Computed values

Compound & Symmetry & Theory & B0 [GPa] \\
\hline
Sc4HfN5 & Immm & PBEsol & 228 \\